Simulation summary

Task: estimate the r2SCAN result for Fr2KAmF6 (Fm-3m).
Answer: distance to the next valence band of its spin 0.00 eV

Task: estimate the r2SCAN+U result for Ge3 Li2 Mn1 O8 (#166).
Answer: distance to the next valence band of its spin 0.00 eV